DFT results

With PBEsol, we obtain for Hf4CoSi (I422) a lowest optical-branch frequency at the BZ center (negative for an imaginary mode) of 23.50 1/cm, an e-ph resistivity at 300 K (I ∥ ab) of 255.4 micro-ohm cm, a ρph(300 K) along c of 50.59 micro-ohm cm, an e-ph coupling constant of 0.788 and a mean free path le of conduction electrons at 300 K of 1.681 nm.